| Formula | Symmetry | Case | Functional | Remark | Isotropic part of the zinc-67 hyperfine coupling [MHz] | ⁶⁷Zn dipolar hyperfine coupling T (A∥ = a_iso + 2T) [MHz] |
|---|---|---|---|---|---|---|
| InGaZnO4 | P2/m | Hf on In's site next to a vacancy of Zn, Ga and Zn ordered in rows, charge 0, spin 1/2, on the In site with 6 O at a mean 2.19 Å, about C1 symmetry, nucleus: Zn with 4 O at 1.97 to 1.99 Å, 1.99 Å from the atom with the most spin | r²SCAN on HSE06 geometries | this charge is never the stable one; the isotropic part lacks core polarization | -16.2 | -1.65 |
| B4 ZnO | - | C on the O site (C_O), charge 0, spin 1, about C1 symmetry, nucleus: Zn with 3 O at 1.95 to 1.99 Å and 1 C at 2.04 Å, 2.04 Å from the atom with the most spin | PBEsol on HSE06 geometries | the isotropic part lacks core polarization | 30.1 | 6.25 |